ordered Hf0.5Zr0.25Ti0.25Cl4 (P1, #1) / HSE (remark: doubtful: it includes the strain energy of another functional's geometry) / energy of mixing from HfZrCl8 and HfTiCl8 in the P-1 structure: 0.500 meV/atom